Simulation summary

orthorhombic KSrBi (001) (Pnma); r2SCAN+rVV10; surface energy 0.49 J/m^2
MgCd2GeTe2Se2 (P3m1); r2SCAN; r2SCAN electronic dielectric constant 11.56
rhombohedral Tl2HfMo3O12 (R32); r2SCAN+U; density 6.21 g/cm3; formation energy with respect to competing phases 23 meV per atom
Sc4SiTe3 (P2/c); r2SCAN; volume per atom 24.4 Å^3/atom
tetragonal Sr2VWO6 (P4/mmm); r2SCAN; volume per atom 12.2 Å^3/atom
monoclinic Pm2Si2O7 (P21/c); r2SCAN; ΔEf -3.45 eV atom⁻¹
monoclinic barium diselenide (BaSe2) (C2/c); r2SCAN+rVV10; density 4.94 g/cm3; formation energy with respect to competing phases 17 meV per atom; atomization energy per atom 4.17 eV atom⁻¹ [experiment: BaSe2 (ThC2 type, C2/c): density = 4.94 g/cm³ (X-ray diffraction)]
monoclinic Cs2CdGeTe4 (20-1) (C2); r2SCAN+rVV10; ionization potential (IP) 4.59 eV
Fe2NiPd (P4/mmm); r2SCAN; shear modulus 75 GPa; Young modulus 199 GPa
pyrochlore dysprosium stannate; r2SCAN; volume per atom 12.7 Å^3/atom
hexagonal KBaAu4 (0001) (P6/mmm); r2SCAN; vacuum work function 1.70 eV
tetragonal RuGa3 (P42/mnm); r2SCAN; ΔEf -0.40 eV atom⁻¹